Calculated properties

Pd2TeCl2 (space group C2/c)
functional: r2SCAN, of the electrons alone
refractive index: 3.268
birefringence: 1.047

AlIrScLi (space group F-43m, No. 216)
functional: r²SCAN
computed band gap: 0.00 eV

Hf2Sc3Cs3S10 (space group Cm, No. 8)
functional: r2SCAN+rVV10
volume: 27.5 Å³/atom

AlAg2BSe4 (space group I-4, No. 82)
functional: GW (G₀W₀@r2SCAN)
computed band gap: 2.61 eV

ThBe2Se4 (space group Cccm, No. 66), start: r²SCAN
functional: G₀W₀@r2SCAN
least direct gap by G0W0 from r2SCAN: 2.20 eV
excess of the least direct gap over the band gap by G0W0 from r2SCAN: 0.00 eV

Mn3Sm4Sb2O6 (space group I4/mmm, No. 139)
functional: r²SCAN
remark: 4f levels left out
computed band gap: 0.00 eV

TiNbCN (space group R3m)
functional: r²SCAN
formation energy: -1.23 eV/atom

InCsO (space group R3m, No. 160)
functional: r2SCAN+rVV10
volume: 24.3 Å³/atom